DFT results

According to HISS, the (001) surface of ordered Mg$_{0.5}$Cd$_{0.5}$O (Pmmn) (12.8 Å slab) has a calculated energy gap of 2.30 eV.

According to r2SCAN+SOC, the (100) surface of La-Pd-Zn-Ga compound LaPdZnGa$_2$ (I$\bar{4}$m2) (8.7 Å slab) has an electronic density of states near the Fermi level (within about 0.2 eV) of 0.503 states/eV per atom.